Computed values

formula	symmetry	system	theory	vacuum work function [eV]
Nb2VSi6 (0 0 1) surface	C222, no. 21	13.0 Å film	DFT (r2SCAN)	3.83